First-principles data

dissociation of adsorbed Mo(CH2CHCHCH2)3 into adsorbed Mo(CH2CHCHCH2)2(CH2CHCCH2) and H on CH2CHCHCH2-precovered Mo(110) (1.7 CH2CHCHCH2 per nm²), 1.75 nm² cell; harmonic transition-state theory on optB88-vdW//rev-vdW-DF2 (remark: the same calculation in rev-vdW-DF2 missed its lab check on clean surfaces' barriers; any barrier to entering the layer is left out; may be too fast, as any rise to the separated fragments isn't counted); log10 γ (reaction probability per gas-phase collision with the surface, no blocking by the layer, 300 °C): 0.0
monoclinic HfO2 (P21/c, No. 14), copper–yttrium defect pair (Cu(i)–Y(Hf)), charge -1, spin 1/2, about C1 symmetry, nucleus: O with 4 Hf at 2.10 to 2.32 Å, 2.88 Å from the atom with the most spin; hybrid DFT (HSE06) (remark: this charge is never the stable one); isotropic part of the ¹⁷O hyperfine tensor: -15.9 MHz; anisotropic ¹⁷O hyperfine coupling constant b (A∥ = a + 2b): -7.60 MHz; ¹⁷O quadrupolar coupling constant C_Q: -0.52 MHz; asymmetry of the EFG tensor: 0.73; integrated spin magnetization in the atom's Voronoi volume: 0.068 electrons; net s-electron spin within the atom's projector augmented-wave sphere: 0.002 electrons
interstitial F in amorphous Ga-Zn oxide (Ga:Zn = 5:1), mean over sites; HISS (remark: a learned potential made the glass; not checked against measurements; a lower hop is often missed; one hop doesn't show how mobile it is); lowest F hopping barrier, q = -1: 0.87 eV
amorphous In-Zn oxide (In:Zn = 1:2), In atom (bonded to 6 O; 2.54 Å from the defect) at an O vacancy holding two H (charge +2; as one H on metal and a hydroxyl; the missing O was bonded to 2 In and 2 Zn; nearest metals Zn at 1.9 Å, In at 2.4 Å, Zn at 2.7 Å, In at 2.7 Å and Zn at 3.1 Å); LAK on r²SCAN geometries (remark: such values missed their lab check, which had only other elements; a learned potential made the glass); ¹¹⁵In C_Q: -139 MHz
substitutional Mg on an Ga site near the amorphous Al2O3/amorphous InGaZnO4 interface, 0.2 Å into the amorphous InGaZnO4 from interface 2, at a site bonded to 5 O; DFT (r2SCAN) (remark: one site in one model; a metastable level in HSE06; the glass itself may hold the carrier; the same calculation in HSE06 missed its lab check); ε(0/-1) − E_VBM, a-InGaZnO4: 0.81 eV
clean Ir(111), band of the bend of CH bonded to two C and Ru (mixed with the bend of CH bonded to two C and Ir; the 2nd highest in wavenumber of 6 such; one mode per cell) at the reacting site after the step RuCp2 → Ru(C5H5)* + C5H5*, 1.0 nm² cell; r²SCAN+rVV10 (remark: not checked against measurements; the product may have lower forms); IR intensity per cell from the dynamic dipole normal to the surface: 0.0 km/mol
In-Ga-O in the amorphous phase (In:Ga at. ratio 1:2), Ga atom (bonded to 5 O; to 4 O without the defect; 2.69 Å from the defect) at an O vacancy holding one H (charge +1; as H on metal; the missing O was bonded to 3 Ga; nearest metals Ga at 1.9 Å, Ga at 2.3 Å, Ga at 2.7 Å, Ga at 2.9 Å and Ga at 2.9 Å); HSE06 on r²SCAN geometries (remark: such values missed their lab check; a learned potential made the glass); C_Q (e²qQ/h) of ⁷¹Ga: 21.0 MHz
O substituting for N at the Σ3 (111)[1-10] symmetric tilt grain boundary in rock-salt TiN, one solute atom per 0.70 nm²; DFT-PBEsol (remark: not checked against measurements; the fracture surfaces are metastable); Rice-Wang embrittlement energy per solute atom, signed negative for embrittlers and positive for cohesion enhancers, solute at its lowest-energy site on either fracture surface: -2.37 eV
tetragonal IrO2 (P42/mnm, No. 136), palladium diffusing by the vacancy mechanism, on Ir's site, paired with a vacancy of Ir, rich limits set by the pure elements or spontaneous vacancies, ignoring other compounds; RPBE on r²SCAN geometries (remark: the same calculation in r2SCAN missed its lab check; a structure wasn't relaxed in its final electronic state; diffusion in real samples may be far faster); Q with thermal equilibrium vacancies (Ir-rich limit): 6.01 eV; Q with thermal equilibrium vacancies (O-rich limit): 4.18 eV
otherwise H-passivated (110) surface of Si, band of the bend of SiH bonded to three Si (8 modes per cell) beside the reacting site before the step GaCl3(g) → GaCl2* + Cl* (at two bonded surface atoms (bare Si and bare Si)), 1.3 nm² cell; DFT-PBEsol; intensity-weighted average harmonic wavenumber: 589 1/cm
free-standing GeO2(110) thin film (rutile, P42/mnm, 6 cation layers), 2×1 cell, bare, doped with 1 Hf for Ge per 36 Å² cell, dopants in the outermost cation layer; r²SCAN+rVV10 (remark: not checked against measurements); mean change on doping in the bond vectors of cation layer 1, counted from the face near the dopants: 0.14 angstrom; mean change on doping in the bond vectors of cation layer 2, counted from the face near the dopants: 0.04 angstrom; mean change on doping in the bond vectors of cation layer 3, counted from the face near the dopants: 0.01 angstrom; mean change on doping in the bond vectors of cation layer 4, counted from the face near the dopants: 0.01 angstrom; mean change on doping in the bond vectors of cation layer 5, counted from the face near the dopants: 0.00 angstrom; mean change on doping in the bond vectors of cation layer 6, counted from the face near the dopants: 0.00 angstrom
SH/H-terminated Ge(100)-(2×1), one of each per dimer, with all SH groups on the same side of the dimer row, reaction S-H* + Ti(NMe2)4 → S-Ti(NMe2)3* + HNMe2 (first ligand exchange), 1.28 nm² cell; rev-vdW-DF2//r²SCAN+rVV10 (remark: r2SCAN+rVV10 missed its lab check on barriers; no saddle was found; the barrier from the intact adsorbed state is unknown); maximum uphill energy along the full pathway through desorption, from any state to any later one: 0.50 eV
orthorhombic N2OSi2 (Cmc21, No. 36), boron–boron defect pair (BSi–BSi), in its lowest form at each charge; DD-r²SCAN (remark: the pair may not be bound; not checked against measurements); relaxation volume ΔV_rel of the -2 charge state, Fermi energy at the valence band edge: -12.8 Å³; relaxation volume at charge -2, Fermi level at the bottom of the conduction band: -33.1 Å³; gradient of formation energy against tensile biaxial strain, (001) plane, charge -2, p-type limit (E_F at VBM): 190 meV/%; slope of defect formation energy vs. tensile strain, uniaxial stress along [100], charge -2, Fermi level at the valence band edge: 39 meV/%
amorphous Ta2O5 bearing 4.7 OH groups per square nanometer, surface O atom (bonded to Ta, and to Si of the adsorbate; accepting an H bond from O; 1.2 Å below the adsorbate-free surface's top heavy atom) beside reacted SiCl4 (split into Cl3Si (on O) and Cl (with no bond to the surface)), coverage 0.79 per nm²; PBEsol ΔSCF on r²SCAN+rVV10 geometries (remark: its lab check passed, but had no case like this; one small patch, and a learned potential made the glass; the surface is metastable, as it has a lower form; other products may be lower); O 1s core-level binding energy (CLBE, from the surface's pre-adsorption vacuum level, aligned to one measured peak): 535.72 eV; O 1s CLS relative to the substrate component: 0.38 eV
clean GaN(10-10) surface, C atom (bonded to 3 H, and to Ga of the surface) of intact adsorbed AlMe3, coverage 1.01 per nm²; r²SCAN on r²SCAN+rVV10 geometries (remark: partly dissociated, with a bond stretched by over 18%; at best metastable, as a reacted form is lower); atoms-in-molecules (AIM) charge on C in the ground state: -0.45 e; atoms-in-molecules (AIM) charge on C with the core vacancy present and its charge counted: -1.27 e; change in adsorbate Bader electron population from the ground state to the core-hole state (overestimates electron transfer): 0.32
amorphous GeSe, one H2O molecule, at one cell's lowest site, centred 1.11 Å from the nearest atom of the undisturbed glass, closest contact O to Ge 2.00 Å, at rest; r²SCAN+rVV10 (remark: a learned potential made the glass); ω_harm of the guest (highest mode, fixed host): 3560 1/cm; guest harm. vib. freq. (2nd highest, glass fixed): 2860 1/cm; harmonic wavenumber ν̃ of the 3rd highest guest mode in a rigid glass matrix: 1490 1/cm; 4th highest harmonic frequency from the guest-only partial Hessian: 810 1/cm; 5th highest harmonic frequency from the guest-only partial Hessian: 590 1/cm; 6th highest harmonic frequency from the guest-only partial Hessian: 380 1/cm
Cu substituted at Co sites of the B20 CoSi(001)/WC-type TaN(0001) coincidence interface, Ta-terminated on the TaN side, substituting on the most open Co site, one solute atom per 1.54 nm², matched at 8:21 surface cells, rotated by 0°, TaN strained by -0.5% and -1.5%; DFT (r2SCAN) (remark: not checked against measurements; an idealized interface, with no sites tried inside the TaN; r2SCAN probably overstates its magnetism; the host has moments that may be an artifact; the interface was relaxed in a higher electronic state); segregation energy relative to a substitutional site in bulk CoSi (negative = favorable segregation): -0.38 eV
one adsorbed O atom on an Ag(100) substrate; DFT-PBEsol (remark: the same calculation in r2SCAN+rVV10 missed its lab check on barriers); minimum activation energy for surface diffusion by hopping: 0.745 eV
cubic NiSi2 (Fm-3m, No. 225), rhodium diffusing by the vacancy mechanism, on Ni's site, paired with a vacancy of Ni; DFT (r2SCAN) (remark: not checked against measurements); E_b(solute–vacancy), with E_b > 0 for attraction: 0.01 eV
hydroxylated MgO(111) surface (13.1 bridging OH per nm²) after substitution of 6.6 OH per nm² with Br, 0.92 nm² cell; r²SCAN+rVV10 (remark: a rebuilt layer, which a real surface needn't reach); average Bader charge, before surface modification, on surface Mg atoms that receive 1 added Br: 1.75 e; mean net atomic charge (Bader) after modification, surface Mg with 1 added Br neighbors: 1.74 e; mean d(Mg–O) of intact back bonds, pre-modification, surface Mg receiving 1 added Br: 2.072 angstrom; avg. Mg-O back bond length, modified surface, intact bonds, surface Mg with 1 added Br: 2.044 angstrom
amorphous 4:1:1 indium-gallium-zinc oxide, O atom (bonded to 2 In and 2 Zn at 1.97 to 2.31 Å), defect-free, quenched sample 5; LAK on r²SCAN geometries (remark: such values missed their lab check; a learned potential made the glass); nuclear quadrupole coupling constant C_Q of ¹⁷O: -2.76 MHz
diamond (C), vacancy–sulfur defect pair (VC–SC), net spin 0 μB at charge 0 and 1 μB at charge -1; HSE06 + one-dimensional multiphonon theory (remark: other routes probably dominate; such values missed their lab check badly, and real capture can be far faster); σ_n (direct multiphonon, 300 K, q = 0): 2.7e-24 cm²; σ_n (direct multiphonon, 150 K, q = 0): 2.6e-24 cm²; σ_n (direct multiphonon, 450 K, q = 0): 5.3e-24 cm²; electron trapping coefficient at 300 K via direct multiphonon emission, trap charge state 0 prior to capture: 4.5e-17 cm³/s; local Arrhenius activation energy of the electron-capture cross-section σ_n at about 300 K, trap charge 0 before capture: 0.02 eV
amorphous In-Ga-Zn oxide (In:Ga:Zn = 3:1:2), O atom (bonded to 3 In and 2 Zn; 4.00 Å from the defect) at an O vacancy holding one H (charge -1; as H on metal; the missing O was bonded to 1 In and 2 Zn; nearest metals Zn at 1.8 Å, In at 1.9 Å, Zn at 1.9 Å, In at 3.1 Å and Ga at 3.5 Å); LAK on r²SCAN geometries (remark: such values missed their lab check; a learned potential made the glass; it may ionize in a larger cell; metals trap two of the electrons, and in HSE06 such forms are almost never as stable as charge +1; the sign means little, as η is near 1); nuclear quadrupole coupling constant C_Q of ¹⁷O: 1.81 MHz
gas-phase conversion of B(CH3)3 to B(CH3)2(SCH3) via protonolysis by CH3SH with release of CH4; r²SCAN-D4//ωB97X-D3(BJ) (remark: the same calculation in ωB97M-V missed its lab check on activation energies); enthalpy of activation at 298 K (singlet pathway, from separated reactants): 65.5 kJ/mol
zinc-blende InP (F-43m), O on P's site next to P on In's site, charge +1, C3v symmetry, local vibrational mode: the 4th highest of 7 found about its light atoms, mostly of atoms other than the defect's O and P, in a phonon gap; DFT (r2SCAN) (remark: its lab check passed, but had no case like this; further local modes may be missing); harmonic vibrational wavenumber: 268 1/cm
gas-phase ion-pair formation e⁻ + FeCpMe(CO)2 → FeCp(CO)2⁺ + CH3⁻ + e⁻; B2GP-PLYP-D3(BJ)//ωB97X-D3(BJ) (remark: not checked against measurements); thermodynamic energy threshold E_thr at 0 K: 9.65 eV
wurtzite AlN (P63mc), B on Al's site next to O on N's site, charge 0, spin 1/2, about Cs symmetry, nucleus: Al with 4 N at 1.88 to 1.94 Å, 3.25 Å from the atom with the most spin; hybrid DFT (HSE06) (remark: the isotropic part lacks core polarization); a_iso(²⁷Al): 74.7 MHz; ²⁷Al anisotropic hyperfine constant b (A∥ = a + 2b): 3.30 MHz
In-Ga-O in the amorphous phase (In:Ga at. ratio 2:1), O atom (bonded to 3 In and 1 Ga; 3.04 Å from the defect) at interstitial H (charge -1; as H on metal; nearest metals In at 1.8 Å, In at 2.0 Å, In at 3.0 Å, In at 3.4 Å and Ga at 3.5 Å); DFT (r2SCAN) (remark: such values missed their lab check; a learned potential made the glass; usually not the lowest form at this charge; includes a lasting rearrangement of the glass; the sign means little, as η is near 1); nuclear quadrupole coupling constant C_Q of ¹⁷O: -1.47 MHz; asymmetry η_Q of the quadrupole coupling tensor: 0.97
initially clean Rh(100) after adsorption of 3.5 Br atoms per nm², removal of one surface atom as RhBr3(g), 1.15 nm² cell; rev-vdW-DF2//r²SCAN+rVV10 (remark: not checked against measurements; an upper bound); ΔE_rem (minimum over sites found, any ligands supplied by the surface): 8.51 eV
a-SiO2 with F at an areal density of 4.1 × 10¹⁴ cm⁻², etch step (*O)SiF3 + HCl(g) → *OH + SiClF3(g) (HCl breaking the last Si-O back bond; once the site has reacted with 2 HF), at the Si that starts bonded to F at 1.56, F at 1.57, F at 1.57 and O at 1.60 Å, whose 1.60 Å bond breaks, 1.45 nm² cell; r²SCAN+rVV10 (remark: one patch of a glass that a learned potential made; one site of one small amorphous model; the surface is metastable, as it has a lower form); difference in outward supercell dipole between the transition state and the starting surface (TS minus surface): 0.02 e Å; post-reaction outward dipole of the simulation cell minus that of the pre-reaction surface (any gas-phase product excluded): 0.16 e Å
Ti on W's site in amorphous W50Si20N30, mean over sites; DFT (r2SCAN) (remark: not checked against measurements; a learned potential made the glass; some hops don't start from their lowest state; some hops end in hardly any well; sites were chosen for an easy hop of the host's atom); E_m (hop into adjacent W vacancy): 1.06 eV
amorphous Hf2Si2O5N2 network, reaction Hf-O + H2 → Hf-H + H-O of one molecule with one Hf-O bond, mean over 3 typical bonds; r²SCAN+rVV10 (remark: this method missed its lab check on reaction energies; a learned potential made the glass; the search is unsure in glasses with a metal; at some sites the attacked bond doesn't fully break; at some sites the search may have missed a lower form); ΔE_rxn (vs. free molecule + empty glass, negative = favourable): 1.74 eV